First-principles data

## hydroxylated monoclinic HfO2(-111), with 2.3 terminal OH and 2.3 bridging OH per nm², surface O atom (bonded to H and Hf, and to Ga of the adsorbate; accepting an H bond from O; 0.1 Å above the adsorbate-free surface's top heavy atom) beside intact adsorbed GaMe3, coverage 0.76 per nm²
HSE06 ΔSCF on r2SCAN+rVV10 geometries results
remark: its lab check passed, but had no case like this
E_B(O 1s) (adsorbate-free surface E_vac = 0, calibrated to one experimental line): 536.65 eV
O 1s chemical shift referenced to the substrate's own O 1s line: 1.45 eV

## (101) surface of α-cristobalite SiO2 with a single-silanol density of 4.9 nm⁻², surface O atom (bonded to Si, and to Mo of the adsorbate; 0.1 Å above the adsorbate-free surface's top heavy atom) beside the adsorbed product of the step O-MoOCl3* + H2S → O-MoOCl2(SH)* + HCl (earlier: MoOCl4 binds at O-H and loses Cl as HCl), surface coverage 0.61 nm⁻²
r2SCAN ΔSCF on r2SCAN+rVV10 geometries results
remark: its lab check passed, but had no case like this; the product may have lower forms; less sure, as electrons probably drifted into a level that the hole pulls down
E_B(O 1s) (adsorbate-free surface E_vac = 0, calibrated to one experimental line): 538.06 eV
O 1s chemical shift referenced to the substrate's own O 1s line: 0.09 eV
O 1s core-level shift from the substrate line (final-state part only): -1.27 eV